Calculated properties

According to r²SCAN+rVV10, La2YScSe6 in P2_1/c (300 K) has an a-axis κph within one 100 nm crystallite of 0.97 W m-1 K-1, a lattice thermal conductivity along the b axis within a single 100 nm grain of 1.3 W m-1 K-1 and a lattice thermal conductivity along the c axis within a single 100 nm grain of 1.1 W m-1 K-1.
According to r2SCAN meta-GGA, Nb5Pd4P4 in I4/m has a superconducting critical temperature Tc at μ* = 0.10 of 1.1 K and a superconducting critical temperature Tc at μ* = 0.16 of 0.19 K.
According to r²SCAN + spin-orbit coupling, free carriers (electrons) in Cu2CdSiTe2S2 in C2 has a thermoelectric power at 600 K and a carrier density of 1e+18 cm⁻³ of -364 μV K⁻¹, a thermoelectric power at 600 K and a carrier density of 1e+19 cm⁻³ of -189 μV K⁻¹ and a thermoelectric power at 600 K and a carrier density of 1e+20 cm⁻³ of -110 μV K⁻¹.
According to r2SCAN meta-GGA, Y2Te4O11 in C2/c has a closest Te–O contact distance of 1.84 angstrom and a closest Y–O contact distance of 2.25 angstrom.